Simulation summary

TiPd3(100) surface (I4/mmm), 7.7 Å thick film
functional: r²SCAN
surface formation energy: 2.00 J m-2